{"formula": "non-crystalline In-Ga oxide of metal composition In:Ga = 2:1", "case": "In atom (bonded to 5 O; 3.82 Å from the defect) at an O vacancy holding one H (charge +1; as H on metal; the missing O was bonded to 2 In and 1 Ga; nearest metals Ga at 1.9 Å, In at 2.1 Å, In at 2.2 Å, In at 3.4 Å and In at 3.6 Å)", "xc": "LAK on r2SCAN geometries", "remark": "such values missed their lab check, which had only other elements; a learned potential made the glass; the sign means little, as η is near 1", "quadrupole coupling C_Q of ¹¹⁵In [MHz]": 352}
{"formula": "AlSc", "sg": "Pm-3m, #221", "case": "suspended (110)-oriented film, 1.43 nm in thickness,, 6 atomic layers thick, [001] transport at 300 K, states projected onto atom-centered spheres", "xc": "r2SCAN", "share of the ballistic conductance (layer 1 from the top, Al/Sc) [%]": 19.8, "share of the ballistic conductance (layer 2 from the top, Al/Sc) [%]": 18.1, "share of the ballistic conductance (layer 3 from the top, Al/Sc) [%]": 12.0, "share of the ballistic conductance (layer 4 from the top, Al/Sc) [%]": 12.0, "share of the ballistic conductance (layer 5 from the top, Al/Sc) [%]": 18.1, "share of the ballistic conductance (layer 6 from the top, Al/Sc) [%]": 19.9}
{"formula": "HfSiO₄", "sg": "I4₁/amd, #141", "case": "Ni-for-Hf substitution", "xc": "HSE06", "remark": "less sure for a partly filled d or f shell; a charge may not be stable; the host's gap may be too narrow; this method missed its lab check", "transition level above valence band (+2/+1) [eV]": 0.01, "transition level below conduction band (+2/+1) [eV]": 7.23}
{"formula": "the product complex of the gas-phase ligand exchange Ir(acac)(cod) + BCl3 → Ir(cod)Cl + BCl2OC(CH3)(CHC(CH3)(O))", "case": "singlet; acac: acetylacetonate, cod: 1,5-cyclooctadiene", "xc": "ωB97X-D3(BJ)", "Ir-O distance (bond that the reaction breaks) [Å]": 3.18, "Ir-O Mayer bond order (bond that the reaction breaks)": 0.00, "B-Cl distance (bond that the reaction breaks) [Å]": 3.69, "B-Cl Mayer bond order (bond that the reaction breaks)": 0.00, "Ir-Cl distance (bond that the reaction forms) [Å]": 2.35, "Ir-Cl Mayer bond order (bond that the reaction forms)": 0.69}
{"formula": "bare β-Si3N4(0001)", "case": "reaction SiH2(NEt2)2 → SiH2(NEt2)* + NEt2* (dissociative adsorption), A_cell = 1.50 nm²", "xc": "HSE06-D3(BJ)//r2SCAN+rVV10", "remark": "not checked against measurements; other bonds change too", "reaction energy (from the separated reactants to the product) [eV]": -6.03}
{"formula": "amorphous In-Ga-Zn oxide (In:Ga:Zn = 5:1:6)", "case": "O atom (bonded to 1 Ga and 2 Zn; 3.01 Å from the defect) at interstitial H (charge -1; as a hydroxyl; nearest metals Zn at 2.6 Å, In at 2.7 Å, Ga at 2.8 Å, In at 2.9 Å and In at 2.9 Å)", "xc": "r2SCAN", "remark": "such values missed their lab check; a learned potential made the glass; it may ionize in a larger cell; metals trap two of the electrons, and in HSE06 such forms are almost never as stable as charge +1", "quadrupole coupling C_Q of ¹⁷O [MHz]": 3.11, "field-gradient asymmetry η": 0.58}
{"formula": "dissociation of adsorbed CH₃CH(CH₃)OH into adsorbed CH₃CH(CH₂)OH and H on CO-precovered Mo(110) (10.7 CO per nm²)", "case": "slab cell with a surface area of 1.12 nm²", "xc": "harmonic transition-state theory on rev-vdW-DF2", "remark": "this method missed its lab check on clean surfaces' barriers; may be too fast, as any rise to the separated fragments isn't counted", "log10 of the forward rate constant in s⁻¹ (200 °C)": 0.8, "log10 of the forward rate constant in s⁻¹ (300 °C)": 2.4, "log10 of the forward rate constant in s⁻¹ (400 °C)": 3.5, "log10 of the reaction probability per collision from the gas (300 °C, if the layer doesn't block it)": -11.5}
{"formula": "AlN(10-10) with all Al on-top sites singly occupied by NH₂ and all N on-top sites by H", "case": "band of the symmetric N-H stretch of hydrogen-bonded NH2 bonded to Al and Hf (one mode per cell) at the reacting site after the step N-H* + N-Hf(NH2)3* → (N)2Hf(NH2)2* + NH3 (earlier: HfCl4 binds at N-H and loses Cl as HCl, then NH3 replaces the grafted group's Cl with NH2, releasing HCl (three times)), 0.9 nm² per periodic cell", "xc": "r2SCAN+rVV10", "remark": "the product may have lower forms", "mean length of the stretching bonds [Å]": 1.025, "Cartesian force constant between the bond's two atoms (along the bond) [eV/Å²]": 36.9, "hydrogen-bond length from H to N [Å]": 2.20}